Relaxed structures from a DFT study of Mg on Zr's site next to N on O's site in ZrO2 (P21/c); at a 3-fold site of O

They can include metastable forms, forms that only their symmetry keeps from distorting, and reference structures, such as a clean host or a free molecule. Many lattices were held, and may come from another functional. Learned potentials proposed many of the starting structures, and made any amorphous part.

A supercell with the defect (1 Mg, 1 N, 47 O and 23 Zr atoms, charge +3), relaxed in r2SCAN:
72
Lattice="-6.0151 5.2249 5.2704 -6.0151 -5.2249 5.2704 3.43 0 10.5114" pbc="T T T"
O -3.282 0.609 3.527
Mg -1.19 -0.077 3.806
O -2.991 -1.335 4.249
Zr -4.689 2.56 4.184
N -3.665 -0.272 4.365
O -1.038 1.319 5.196
O -5.716 3.94 5.314
O -5.83 -1.327 5.392
O -0.652 -1.309 5.386
O -3.882 -3.426 5.982
O -3.933 1.781 6.04
Zr -7.204 2.68 6.326
Zr -2.098 -2.448 6.448
Zr -2.165 2.811 6.352
Zr -5.055 0.176 6.762
Zr 0.003 0.236 6.787
O -3.348 -0.905 7.038
O -6.62 -3.854 7.779
O -6.664 1.284 7.785
O -1.554 1.349 7.787
O -6.343 3.86 7.864
O -6.204 -1.323 8.011
O -1.05 -1.348 8.043
O -4.34 0.905 8.648
O -4.33 -4.328 8.668
O -9.501 0.94 8.73
O 0.786 0.944 8.673
Zr -7.757 -0.194 8.997
Zr -2.661 -0.216 8.958
Zr 2.453 -0.204 8.988
Zr -5.541 -2.802 9.423
Zr -5.559 2.398 9.4
O -8.904 -1.819 9.622
O -3.822 -1.716 9.72
O -3.873 3.557 9.736
O -7.141 1.313 10.403
O -2.02 1.291 10.404
O -6.631 -1.222 10.644
O -1.521 -1.237 10.627
O -4.726 -3.549 11.312
O -4.765 1.691 11.283
O 0.38 1.579 11.415
Zr -3.089 -2.42 11.607
Zr -3.112 2.89 11.617
Zr -1.034 0.269 11.904
Zr -5.948 0.22 12.054
Zr -11.075 0.251 12.057
O -9.371 -0.859 12.325
O -4.219 -0.878 12.389
O -4.35 4.256 12.451
O -2.435 -3.875 13.052
O -7.499 1.341 13.064
O -2.277 1.387 13.07
O -1.949 3.948 13.249
O -7.046 -1.34 13.285
O -1.841 -1.319 13.268
O -5.144 0.972 13.999
Zr -3.528 -0.26 14.283
Zr -8.634 -0.212 14.259
Zr -1.396 -2.923 14.669
Zr -6.426 -2.807 14.681
Zr -6.376 2.435 14.744
O -4.718 -1.738 15.021
O -4.781 3.711 15.275
O -2.848 -3.985 15.677
O -7.919 1.29 15.681
O -2.811 1.273 15.659
O -7.525 -1.268 15.915
O -5.647 1.857 16.717
Zr -3.935 -2.4 16.949
Zr -6.831 0.236 17.327
O -5.13 -0.867 17.602

A supercell with the defect (1 Mg, 1 N, 47 O and 23 Zr atoms, charge +3), relaxed in HSE06:
72
Lattice="-6.0151 5.2249 5.2704 -6.0151 -5.2249 5.2704 3.43 0 10.5114" pbc="T T T"
O -3.287 0.605 3.532
Mg -1.169 -0.074 3.807
O -3.007 -1.326 4.233
Zr -4.694 2.573 4.195
N -3.656 -0.271 4.354
O -1.022 1.329 5.196
O -5.725 3.938 5.319
O -5.838 -1.325 5.394
O -0.66 -1.311 5.396
O -3.873 -3.431 5.966
O -3.932 1.776 6.032
Zr -7.201 2.673 6.322
Zr -2.171 2.815 6.352
Zr -2.093 -2.45 6.453
Zr -5.052 0.18 6.768
Zr 0.01 0.24 6.788
O -3.353 -0.916 7.048
O -6.605 -3.845 7.77
O -6.654 1.282 7.783
O -1.543 1.346 7.78
O -6.345 3.853 7.861
O -1.059 -1.353 8.048
O -6.216 -1.32 8.017
O -4.331 0.913 8.635
O -4.323 -4.314 8.655
O -9.499 0.952 8.712
O 0.792 0.952 8.662
Zr -7.761 -0.194 8.997
Zr -2.661 -0.219 8.951
Zr 2.447 -0.204 8.989
Zr -5.534 -2.796 9.426
Zr -5.554 2.393 9.404
O -8.921 -1.793 9.65
O -3.828 -1.701 9.735
O -3.884 3.57 9.752
O -7.13 1.315 10.401
O -2.013 1.292 10.395
O -6.643 -1.22 10.649
O -1.524 -1.237 10.633
O -4.714 -3.559 11.297
O -4.758 1.68 11.271
O 0.38 1.569 11.404
Zr -3.09 -2.419 11.604
Zr -3.121 2.896 11.617
Zr -1.045 0.279 11.896
Zr -5.942 0.22 12.056
Zr -11.067 0.259 12.06
O -9.379 -0.867 12.344
O -4.23 -0.892 12.402
O -4.355 4.252 12.462
O -2.427 -3.875 13.049
O -7.49 1.339 13.059
O -2.268 1.396 13.065
O -7.059 -1.342 13.292
O -1.86 -1.317 13.267
O -1.962 3.952 13.256
O -5.139 0.975 13.982
Zr -3.533 -0.264 14.281
Zr -8.638 -0.215 14.26
Zr -1.399 -2.928 14.667
Zr -6.424 -2.806 14.68
Zr -6.369 2.428 14.748
O -4.726 -1.728 15.035
O -4.775 3.701 15.273
O -2.837 -3.987 15.672
O -7.91 1.29 15.679
O -2.805 1.274 15.657
O -7.538 -1.27 15.92
O -5.63 1.83 16.692
Zr -3.939 -2.394 16.947
Zr -6.831 0.236 17.333
O -5.142 -0.885 17.624

A supercell with the defect (1 Mg, 1 N, 47 O and 23 Zr atoms, charge +3), relaxed in PBEsol:
72
Lattice="-6.0151 5.2249 5.2704 -6.0151 -5.2249 5.2704 3.43 0 10.5114" pbc="T T T"
O -3.332 0.633 3.566
Mg -1.185 -0.085 3.804
Zr -4.694 2.567 4.189
O -3.005 -1.318 4.271
N -3.682 -0.255 4.417
O -1.036 1.324 5.201
O -5.719 3.946 5.318
O -5.836 -1.33 5.39
O -0.653 -1.314 5.394
O -3.878 -3.429 5.976
O -3.938 1.8 6.057
Zr -7.192 2.67 6.316
Zr -2.159 2.823 6.358
Zr -2.09 -2.449 6.451
Zr -5.042 0.177 6.755
Zr 0.001 0.243 6.79
O -3.346 -0.915 7.048
O -6.615 -3.853 7.775
O -6.659 1.272 7.779
O -1.552 1.349 7.79
O -6.334 3.843 7.859
O -1.047 -1.353 8.044
O -6.206 -1.328 8.009
O -4.337 0.894 8.648
O -4.329 -4.328 8.669
O -9.495 0.948 8.722
O 0.786 0.938 8.677
Zr -7.752 -0.202 8.993
Zr -2.655 -0.226 8.959
Zr 2.457 -0.211 8.987
Zr -5.539 -2.805 9.426
Zr -5.559 2.383 9.395
O -8.909 -1.809 9.636
O -3.82 -1.719 9.724
O -3.876 3.552 9.731
O -7.139 1.309 10.403
O -2.028 1.292 10.401
O -6.63 -1.22 10.642
O -1.515 -1.235 10.627
O -4.726 -3.543 11.314
O -4.766 1.693 11.282
O 0.376 1.572 11.417
Zr -3.084 -2.415 11.606
Zr -3.115 2.901 11.615
Zr -1.054 0.281 11.908
Zr -5.947 0.224 12.054
Zr -11.069 0.26 12.055
O -9.366 -0.851 12.33
O -4.221 -0.88 12.388
O -4.346 4.272 12.44
O -2.432 -3.873 13.05
O -7.496 1.339 13.066
O -2.291 1.4 13.067
O -7.048 -1.345 13.286
O -1.848 -1.316 13.267
O -1.951 3.952 13.25
O -5.147 0.958 13.993
Zr -3.532 -0.272 14.281
Zr -8.633 -0.221 14.261
Zr -1.398 -2.926 14.667
Zr -6.432 -2.818 14.684
Zr -6.375 2.421 14.741
O -4.724 -1.743 15.025
O -4.764 3.677 15.245
O -2.846 -3.987 15.675
O -7.918 1.288 15.683
O -2.798 1.267 15.652
O -7.529 -1.268 15.915
O -5.636 1.843 16.704
Zr -3.935 -2.396 16.948
Zr -6.832 0.243 17.329
O -5.139 -0.879 17.611

A supercell with the defect (1 Mg, 1 N, 47 O and 23 Zr atoms, charge +3), relaxed in RPBE:
72
Lattice="-6.0151 5.2249 5.2704 -6.0151 -5.2249 5.2704 3.43 0 10.5114" pbc="T T T"
O -3.256 0.619 3.501
Mg -1.185 -0.081 3.801
O -2.971 -1.354 4.205
Zr -4.687 2.554 4.184
N -3.668 -0.288 4.32
O -1.047 1.318 5.2
O -5.709 3.945 5.311
O -5.826 -1.324 5.394
O -0.644 -1.31 5.388
O -3.889 -3.41 5.998
O -3.94 1.789 6.053
Zr -7.208 2.69 6.331
Zr -2.161 2.813 6.353
Zr -2.096 -2.443 6.453
Zr -5.061 0.181 6.767
Zr 0 0.238 6.79
O -3.34 -0.889 7.023
O -6.627 -3.85 7.775
O -6.678 1.287 7.794
O -1.564 1.353 7.791
O -6.329 3.857 7.859
O -6.195 -1.322 8.011
O -1.04 -1.348 8.046
O -4.343 -4.347 8.684
O -4.349 0.894 8.665
O 0.785 0.94 8.68
O -9.513 0.922 8.755
Zr -7.757 -0.197 9.002
Zr -2.661 -0.22 8.961
Zr 2.457 -0.208 8.99
Zr -5.545 -2.805 9.421
Zr -5.563 2.397 9.401
O -8.89 -1.842 9.599
O -3.813 -1.735 9.701
O -3.866 3.546 9.722
O -7.154 1.312 10.411
O -2.031 1.291 10.406
O -6.621 -1.219 10.642
O -1.517 -1.235 10.627
O -4.732 -3.542 11.324
O -4.77 1.699 11.297
O 0.385 1.576 11.417
Zr -3.09 -2.416 11.61
Zr -3.109 2.89 11.62
Zr -1.03 0.27 11.904
Zr -5.954 0.227 12.055
Zr -11.072 0.256 12.053
O -9.357 -0.844 12.303
O -4.215 -0.864 12.375
O -4.35 4.256 12.446
O -2.447 -3.873 13.054
O -7.508 1.345 13.073
O -2.283 1.386 13.075
O -1.94 3.945 13.247
O -7.036 -1.34 13.284
O -1.837 -1.323 13.263
O -5.145 0.975 14.017
Zr -3.526 -0.26 14.283
Zr -8.631 -0.216 14.262
Zr -1.398 -2.923 14.67
Zr -6.428 -2.811 14.682
Zr -6.377 2.436 14.751
O -4.713 -1.743 15.005
O -4.79 3.726 15.288
O -2.857 -3.984 15.679
O -7.925 1.287 15.684
O -2.823 1.274 15.665
O -7.516 -1.267 15.916
O -5.665 1.889 16.753
Zr -3.934 -2.394 16.948
Zr -6.832 0.242 17.329
O -5.123 -0.85 17.583
